First-principles data

compound  space group  theory  result
TlAuCl4  C2/c  r²SCAN+rVV10  V_zz at the Au nucleus 3.47 ×10²¹ V/m²; η of the EFG at Au 0.60; abs(C_Q) for Au 45.9 MHz; frequency of the uppermost Au NQR line 24.3 MHz
CaLaIrCu  No. 38  r²SCAN  V_zz at the La nucleus -1.00 ×10²¹ V/m²